Computed values

compound  symmetry  case  functional  remark  result  experimental value
SrCuScTe2Se  #63  calculated at 300 K  r²SCAN+rVV10  -  frequency below which heat is carried in 100 nm grains (50%) 52 cm-1; frequency below which heat is carried in 100 nm grains (90%) 141 cm-1  -
Sr3GeO5  #130  -  DFT-r2SCAN  -  energy above hull 6 meV/atom; cohesive energy 5.40 eV/atom; density 4.96 g/cm³  -
Ba2YIrO6  #225  -  DFT-PBEsol  -  phonon-limited resistivity at 300 K 64.0 μΩ cm  -
scheelite-type strontium molybdate(VI)  #88  electrons in the conduction band  r²SCAN + spin-orbit coupling  -  highest power factor over relaxation time (300 K) 6.5 ×10¹⁰ W/(m K² s); highest power factor over relaxation time (600 K) 14 ×10¹⁰ W/(m K² s); highest power factor over relaxation time (900 K) 17 ×10¹⁰ W/(m K² s)  -
CdCN3H6Br3 (guanidinium tribromocadmate)  #15  positive charge carriers (holes)  r²SCAN + spin-orbit coupling  -  Seebeck coefficient at 600 K (doping 1e+18 per cm³) 752 μV/K; Seebeck coefficient at 600 K (doping 1e+19 per cm³) 554 μV/K; Seebeck coefficient at 600 K (doping 1e+20 per cm³) 354 μV/K; Seebeck coefficient at 600 K (doping 1e+21 per cm³) 150 μV/K  -
ScNi2Si3  #139  -  DFT-r2SCAN  -  mean on site force constant (Sc) 102 N/m; mean on site force constant (Ni) 193 N/m; mean on site force constant (Si) 182 N/m  -
monoclinic CaSi2O5  -  -  DFT-r2SCAN  -  mean phonon frequency (Ca) 245 cm-1; mean phonon frequency (Si) 541 cm-1; mean phonon frequency (O) 540 cm-1  -
SrLa2Se4  #122  -  r²SCAN+rVV10  -  nearest neighbours (La–Se) 3.03 Å; nearest neighbours (Sr–Se) 3.09 Å  -
AgP3S6  #13  electrons in the conduction band  r²SCAN + spin-orbit coupling  -  Seebeck coefficient at 300 K (doping 1e+18 per cm³) -617 μV/K; Seebeck coefficient at 300 K (doping 1e+19 per cm³) -419 μV/K; Seebeck coefficient at 300 K (doping 1e+20 per cm³) -226 μV/K; Seebeck coefficient at 300 K (doping 1e+21 per cm³) -78 μV/K  -
NaSb3F10  P63  -  DFT-r2SCAN  -  electron Frohlich coupling 6.68; hole Frohlich coupling 13.0; mean longitudinal polar phonon 40 meV  -
Ca2WO5  #14  electrons in the conduction band  HSE06 + spin-orbit coupling  -  Seebeck coefficient at 900 K (doping 1e+18 per cm³) -799 μV/K; Seebeck coefficient at 900 K (doping 1e+19 per cm³) -601 μV/K; Seebeck coefficient at 900 K (doping 1e+20 per cm³) -402 μV/K; Seebeck coefficient at 900 K (doping 1e+21 per cm³) -202 μV/K  -
BaUS3  Pnma  -  r²SCAN+rVV10  -  nearest neighbours (U–S) 2.66 Å; nearest neighbours (Ba–S) 3.15 Å  -
SbPS  #1  -  r²SCAN and r²SCAN+rVV10  -  highest polar longitudinal frequency 460 cm-1  -
MgPTe3  C2/m  -  r²SCAN+rVV10  without LO-TO splitting  highest zone-center phonon 416 cm⁻¹  -
VO2  P1  -  r²SCAN+U  without LO-TO splitting  highest zone-center phonon 805 cm⁻¹  VO2 (low-temperature phase, P21/c): highest zone-centre phonon = 710 cm⁻¹ (infrared-active, E perpendicular to a_m, infrared spectroscopy)
Y2Cu2O5  #33  -  r²SCAN and HSE06  signs depend on the cell's orientation  piezoelectric strain coefficient (d15) -0.1 pC/N; piezoelectric strain coefficient (d24) -0.2 pC/N; piezoelectric strain coefficient (d31) 0.7 pC/N; piezoelectric strain coefficient (d32) 0.1 pC/N; piezoelectric strain coefficient (d33) 0.0 pC/N  -